Calculations on Tm2Au2Sn [P42/mnm] with r²SCAN yield a phonon-limited resistivity at 300 K along the best direction in r2SCAN of 28.06 μΩ cm, a ratio of the highest to the lowest resistivity by direction in r2SCAN of 1.61, a phonon-limited resistivity at 77 K by Ziman's formula in r2SCAN of 8.41 μΩ cm, a rise of the phonon-limited resistivity with temperature at 300 K in r2SCAN of 0.340 % per K, a Drude lifetime of the electrons at 300 K in r2SCAN of 12.0 fs and a plasma energy in r2SCAN of 3.30 eV. With r²SCAN, we obtain for Mg2HfIr2Cu [P4/mmm] a phonon-limited resistivity at 300 K along the best direction in r2SCAN of 6.64 μΩ cm, a ratio of the highest to the lowest resistivity by direction in r2SCAN of 2.05, a phonon-limited resistivity at 77 K by Ziman's formula in r2SCAN of 1.83 μΩ cm, a rise of the phonon-limited resistivity with temperature at 300 K in r2SCAN of 0.357 % per K, a Drude lifetime of the electrons at 300 K in r2SCAN of 23.0 fs and a plasma energy in r2SCAN of 4.59 eV. With r²SCAN, we obtain for Dy5Ga2Sn9 [Immm] a phonon-limited resistivity at 300 K along the best direction in r2SCAN of 25.48 μΩ cm. With r²SCAN, we obtain for Y2Cu3Ga5 [P4mm] a phonon-limited resistivity at 300 K along the best direction in r2SCAN of 14.54 μΩ cm, a ratio of the highest to the lowest resistivity by direction in r2SCAN of 1.81, a phonon-limited resistivity at 77 K by Ziman's formula in r2SCAN of 3.13 μΩ cm, a rise of the phonon-limited resistivity with temperature at 300 K in r2SCAN of 0.352 % per K, a Drude lifetime of the electrons at 300 K in r2SCAN of 9.9 fs and a plasma energy in r2SCAN of 5.38 eV. Calculations on CaMgAg4 [F-43m] with r²SCAN yield a phonon-limited resistivity at 300 K along the best direction in r2SCAN of 11.84 μΩ cm, a ratio of the highest to the lowest resistivity by direction in r2SCAN of 1.00, a phonon-limited resistivity at 77 K by Ziman's formula in r2SCAN of 2.39 μΩ cm, a rise of the phonon-limited resistivity with temperature at 300 K in r2SCAN of 0.347 % per K, a Drude lifetime of the electrons at 300 K in r2SCAN of 11.7 fs and a plasma energy in r2SCAN of 5.94 eV. With r²SCAN, we obtain for Sc2O [C2/c] a phonon-limited resistivity at 300 K along the best direction in r2SCAN of 41.85 μΩ cm, a ratio of the highest to the lowest resistivity by direction in r2SCAN of 2.28, a phonon-limited resistivity at 77 K by Ziman's formula in r2SCAN of 5.79 μΩ cm, a rise of the phonon-limited resistivity with temperature at 300 K in r2SCAN of 0.406 % per K, a Drude lifetime of the electrons at 300 K in r2SCAN of 12.3 fs and a plasma energy in r2SCAN of 2.50 eV. With r²SCAN, we obtain for CoNi3Be5 [I4mm] a phonon-limited resistivity at 300 K along the best direction in r2SCAN of 8.12 μΩ cm, a ratio of the highest to the lowest resistivity by direction in r2SCAN of 1.44, a phonon-limited resistivity at 77 K by Ziman's formula in r2SCAN of 0.68 μΩ cm, a rise of the phonon-limited resistivity with temperature at 300 K of 0.454 % per K, a Drude lifetime of the electrons at 300 K in r2SCAN of 24.4 fs and a plasma energy in r2SCAN of 4.71 eV. With r²SCAN, we obtain for ScMgAu2 [Fm-3m] a phonon-limited resistivity at 300 K along the best direction in r2SCAN of 12.66 μΩ cm, a ratio of the highest to the lowest resistivity by direction in r2SCAN of 1.00, a phonon-limited resistivity at 77 K by Ziman's formula in r2SCAN of 2.73 μΩ cm, a rise of the phonon-limited resistivity with temperature at 300 K in r2SCAN of 0.345 % per K, a Drude lifetime of the electrons at 300 K in r2SCAN of 8.6 fs and a plasma energy in r2SCAN of 6.71 eV. Calculations on fluorite-type PtGa2 with r²SCAN yield a phonon-limited resistivity at 300 K along the best direction in r2SCAN of 10.87 μΩ cm, a ratio of the highest to the lowest resistivity by direction in r2SCAN of 1.00, a phonon-limited resistivity at 77 K by Ziman's formula of 2.21 μΩ cm, a rise of the phonon-limited resistivity with temperature at 300 K in r2SCAN of 0.347 % per K, a Drude lifetime of the electrons at 300 K in r2SCAN of 6.3 fs and a plasma energy in r2SCAN of 8.47 eV. With r²SCAN, we obtain for HfGeSi [Cmcm] a phonon-limited resistivity at 300 K along the best direction in r2SCAN of 14.40 μΩ cm, a ratio of the highest to the lowest resistivity by direction in r2SCAN of 3.64, a phonon-limited resistivity at 77 K by Ziman's formula in r2SCAN of 2.47 μΩ cm, a rise of the phonon-limited resistivity with temperature at 300 K in r2SCAN of 0.384 % per K, a Drude lifetime of the electrons at 300 K in r2SCAN of 15.1 fs and a plasma energy in r2SCAN of 4.04 eV. Calculations on Ni3CuSi4 [Pm] with r²SCAN yield a phonon-limited resistivity at 300 K along the best direction in r2SCAN of 11.09 μΩ cm, a ratio of the highest to the lowest resistivity by direction in r2SCAN of 1.16, a phonon-limited resistivity at 77 K by Ziman's formula in r2SCAN of 1.41 μΩ cm, a rise of the phonon-limited resistivity with temperature at 300 K in r2SCAN of 0.386 % per K, a Drude lifetime of the electrons at 300 K in r2SCAN of 13.2 fs and a plasma energy in r2SCAN of 5.62 eV. With r²SCAN, we obtain for V3B4 [Immm] a phonon-limited resistivity at 300 K along the best direction in r2SCAN of 8.72 μΩ cm. With r²SCAN, we obtain for InHf6N4 [R-3m] a phonon-limited resistivity at 300 K along the best direction in r2SCAN of 38.18 μΩ cm, a ratio of the highest to the lowest resistivity by direction in r2SCAN of 1.57, a phonon-limited resistivity at 77 K by Ziman's formula in r2SCAN of 6.09 μΩ cm, a rise of the phonon-limited resistivity with temperature at 300 K in r2SCAN of 0.397 % per K, a Drude lifetime of the electrons at 300 K in r2SCAN of 11.7 fs and a plasma energy in r2SCAN of 3.10 eV. Calculations on Ta2V3Si [P63/mmc] with r²SCAN yield a phonon-limited resistivity at 300 K along the best direction in r2SCAN of 50.60 μΩ cm, a ratio of the highest to the lowest resistivity by direction in r2SCAN of 1.80, a phonon-limited resistivity at 77 K by Ziman's formula in r2SCAN of 9.69 μΩ cm, a rise of the phonon-limited resistivity with temperature at 300 K in r2SCAN of 0.375 % per K, a Drude lifetime of the electrons at 300 K in r2SCAN of 5.8 fs and a plasma energy in r2SCAN of 3.44 eV. Calculations on LiNi2Si [Fm-3m] with r²SCAN yield a phonon-limited resistivity at 300 K along the best direction in r2SCAN of 6.36 μΩ cm, a ratio of the highest to the lowest resistivity by direction in r2SCAN of 1.00, a phonon-limited resistivity at 77 K by Ziman's formula in r2SCAN of 0.81 μΩ cm, a rise of the phonon-limited resistivity with temperature at 300 K in r2SCAN of 0.385 % per K, a Drude lifetime of the electrons at 300 K in r2SCAN of 15.8 fs and a plasma energy in r2SCAN of 6.98 eV. With r²SCAN, we obtain for Dy2IrAg [Fm-3m] a phonon-limited resistivity at 300 K along the best direction in r2SCAN of 14.80 μΩ cm, a ratio of the highest to the lowest resistivity by direction in r2SCAN of 1.00, a phonon-limited resistivity at 77 K by Ziman's formula in r2SCAN of 3.17 μΩ cm, a rise of the phonon-limited resistivity with temperature at 300 K in r2SCAN of 0.343 % per K, a Drude lifetime of the electrons at 300 K in r2SCAN of 13.0 fs and a plasma energy in r2SCAN of 5.05 eV.